| Formula | Symmetry | System | Method | Remark | Result |
|---|---|---|---|---|---|
| In_4 on Ru(0001)-(2×2)-O (0.25 ML, hcp sites) | - | most stable configuration found, no reaction with the surface | r2SCAN+rVV10 | this method missed its lab check; the slab's magnetism may be an artefact | energy gain per atom on clustering of isolated adatoms (positive if clustering is favorable) 0.09 eV; detachment energy of one atom to an isolated adatom 0.04 eV; E_b/n relative to isolated gas-phase atoms (positive = bound) 3.23 eV; ΔE of fission into supported clusters of size 2 and 2 0.03 eV |
| Zr5Sb3P | P6_3/mcm | after r2SCAN structural relaxation | hybrid DFT (HSE06) | - | resistivity–mean free path product for transport along a, constant-λ approximation 23.8 ×10⁻¹⁶ Ω m²; ρ₀λ product along c (constant mean free path approximation) 16.0 ×10⁻¹⁶ Ω m²; ρλ product (constant mean free path, from the direction-averaged conductivity) 20.5 ×10⁻¹⁶ Ω m² |
| aqueous-phase attack of H2O on the oxide of SiGe (modeled by the Ge(OH)2F-OSiH3 cluster) with rupture of the Ge–O bond | - | neat H₂O, associative path, 3 added explicit H₂O | ωB97M-V/SMD//B3LYP-D4 | this method missed its lab check | gas-phase electronic energy component of the Gibbs free energy of activation at 25 °C 25.6 kJ mol⁻¹; implicit solvation term in ΔG‡ (25 °C) 2.8 kJ mol⁻¹; ZPE correction to the activation free energy at 25 °C -2.7 kJ mol⁻¹; ΔH‡_thermal (25 °C, excl. ZPE) -2.2 kJ mol⁻¹; −TΔS‡ at 25 °C 4.4 kJ mol⁻¹ |
| electron-induced heterolysis InF(OH) → InF⁺ + OH⁻ in the gas phase | - | - | PBE0-D3(BJ)//ωB97X-D3(BJ) | not checked against measurements | thermochemical threshold E_th(0 K) 9.82 eV |
| surface reaction CHNH_ads → HCN_ads + H_ads on CoSi(100), Co/Si termination | - | - | RPBE//rev-vdW-DF2 | - | activation barrier relative to the adsorbed reactant 1.70 eV |
| 3-monolayer-thick WS2 film stacked as AbA CaC AbA | - | stacking sequence read from the bottom up, capital letters denote anions | DFT (LDA) | not checked against measurements; the LDA lacks long-range dispersion | layer-layer binding energy per vdW interface 12.11 meV/Å² |
| the reaction MoO(H2O)(NH)* → MoO(NH)* + H2O* on Mo/N-terminated β-Mo2N(001) | - | - | r2SCAN+rVV10//rev-vdW-DF2 | this method puts whole depositions too far uphill | reaction energy relative to isolated adsorbed species, without coadsorbate interactions -0.01 eV |
| a Si dangling bond (backed by three Si) near the interface of HfO2/SiO2 on Si(001) | - | 0.6 Å into the Si from interface 4, the lower (001) face of Si against SiO2, total charge 0, reaction: Si-H + H2O → Si-OH + H2 | hybrid DFT (HSE06) | one path at one site in one model; an end point may not be fully relaxed; the products have a lower arrangement; not checked against measurements | energy of the final state with respect to the neutral passivated site alone and a free H2O molecule 0.37 eV |
| a-SiO2 slab with 4.1 surface OH per nm² | - | reaction [C4H10O2Si]H* + MoO2Cl2 → [C4H10O2Si]MoO2Cl* + HCl at a full inhibitor layer of butyltrihydroxysilane (bound by Si(nBu)(OH)3 + H* → SiC4H11O2* + H2O; 2.8 per nm²), less one molecule per cell,, supercell area 1.45 nm², p_gas = 10 Pa | transition-state theory on optB88-vdW//r2SCAN+rVV10 | not checked against measurements; an unconfirmed saddle; one patch of a glass that a learned potential made; the separated products may be too high; the slab has a lower form; with estimated vibrations | log10 of the net rate per site in s⁻¹ at 250 °C, ignoring competing reactions 2.5; log10 of the net rate per site in s⁻¹ at 400 °C, ignoring competing reactions 1.7; log10 of the net rate per site in s⁻¹ at 550 °C, ignoring competing reactions 1.2 |
| amorphous Al2O3 with 7.2 OH per nm² | - | surface Al atom (bonded to 4 O, and to N of the adsorbate; 1.5 Å below the adsorbate-free surface's top heavy atom) beside intact adsorbed NH, coverage 0.90 per nm² | r2SCAN on r2SCAN+rVV10 geometries | one small patch, and a learned potential made the glass; the surface is metastable, as it has a lower form; at best metastable, as a reacted form is lower; a bond of the surface opens | ground-state Bader charge of Al 2.50 e; net Bader charge of the core-ionized aluminum atom, core-hole charge included 2.95 e |
| amorphous-phase Al2SiO5 | - | one N2 molecule, closest guest–host pair N···O at 2.25 Å, in one cell's bottleneck, bounded by a ring of 3 Al, 3 Si and 6 O and centred 1.95 Å from the nearest atom of the glass without the guest | r2SCAN+rVV10 | not checked against measurements; a learned potential made the glass; bonds of the glass change; counted from a lower form of the glass; the top is approximate, as no saddle converged | migration energy E_m (deepest site to the peak of the lowest-barrier path across the glass) 2.40 eV |
| m-ZrO2 (110) slab in vacuum (P21/c, 8 cation layers) | - | biaxial strain ε = +3%, bare surfaces | HSE06 on r2SCAN+rVV10 geometries | not checked against measurements; the k-mesh can miss a band edge | χ (bulk CBM, two-surface average) 1.46 eV |
| RuAl | Pm-3m | free-standing 1.94 nm thick (100) film, 13 atomic layers, both faces Al-terminated | PBEsol on rescaled r2SCAN geometries | - | density of states at the Fermi level 0.652 states/(eV atom) |
| two-atom system of uncharged O and Te in free space | - | lowest-lying electronic state obtained | scalar-relativistic r2SCAN | - | ε_HOMO(R = 0.5 Å) -3.65 eV; ε_HOMO(R = 0.6 Å) -3.23 eV; ε_HOMO(R = 0.7 Å) -4.13 eV; ε_HOMO(R = 0.8 Å) -4.34 eV; ε_HOMO(R = 0.9 Å) -3.87 eV; ε_HOMO(R = 1 Å) -4.90 eV |
| the gas-phase dissociative electron attachment e⁻ + ZnMe(hfac) → ZnMe⁻ + hfac | - | hfac: hexafluoroacetylacetonato | PBE0-D3(BJ)//ωB97X-D3(BJ) | not checked against measurements | thermochemical threshold E_th(0 K) 3.62 eV |
| La7Ir3 | P6_3mc | after r2SCAN structural relaxation | PBEsol + Boltzmann transport with a constant relaxation time | the same calculation in r2SCAN missed its lab check on Hall coefficients for a constant mean free path | ordinary R_H at 295 K (H ∥ a, low-field limit, negative if electron-like) 7.46 ×10⁻¹⁰ m³/C; normal Hall coefficient at 295 K in a weak magnetic field parallel to c (negative for n-type conduction) 7.07 ×10⁻¹⁰ m³/C; direction-averaged initial slope dρ_H/dB of the ordinary Hall resistivity at 295 K (negative if electron-like) 7.33 ×10⁻¹⁰ m³/C |